First-principles data

GGA-PBEsol predicts that a Fe substitutional on Cu (4-fold site) in La2PdCu3Al4 [C222] (1 in 9) has a substitution energy of 0.64 eV.
r²SCAN gives the Au6Ag2Zn3(100) surface [C2/m] (4.6 Å film) a calculated band gap of 0.00 eV.